[r2SCAN] Cl impurity in Cu at T = 800 K: grain-boundary segregation free energy ΔG_seg = -1.05 eV, most negative segregation energy = -1.34 eV, volume misfit of the solute atom = 8.57 Å³